DFT results

formula & symmetry & case & method & result \\
\hline
Cs2 Ge1 Hg1 S4 & C2, No. 5 & constrained to the Cs$_{2}$HgSnS$_{4}$ lattice & HSE06 & theoretical smallest direct gap 2.942 eV \\
Co1 La1 Sn5 & P4/mmm, No. 123 & - & HSE06 & elastic constant C33 137.0 GPa; elastic constant C44 26.30 GPa; Poisson's ratio (Hill average) 0.292; longitudinal speed of sound in a polycrystal 3.903 km/s; transverse speed of sound in a polycrystal 2.116 km/s; elastic Debye temperature 244.7 K \\